DFT results

Within PBE+D3(BJ), HfSnS4 (hafnium tin sulfide) (P-3m1) is found to have a bulk modulus of 38 GPa. Cu2InGaO4 (copper indium gallium oxide) (P-3m1) was studied in DFT-PBE, where its bulk modulus equals 130 GPa. Li2Cu2SeTe (P4mm) was studied in DFT-PBEsol, where its bulk modulus equals 49 GPa. Within DFT-PBE, ScInSi2O7 (C2) is found to have a bulk modulus of 153 GPa. Within PET-OMat-S (machine-learned potential), In2Ga3TlSb6 (indium gallium thallium antimonide) (Pmm2) is found to have a bulk modulus of 38 GPa. Within PET-MAD-S 1.6 (machine-learned potential), InGa2Al2Sb5 (indium gallium aluminum antimonide) (R3m) is found to have a bulk modulus of 48 GPa. Sr3NiFe2O6 (strontium nickel iron oxide) (P4/mmm) was studied in SevenNet-l3i5 (machine-learned potential), where its bulk modulus equals 91 GPa. Within MACE-MPA-0+D3(BJ) (machine-learned potential), Se5S (C2) (remark: doubtful: it relaxed to a cell whose proportions differ from the given one's by over 8%) is found to have a bulk modulus of 19 GPa.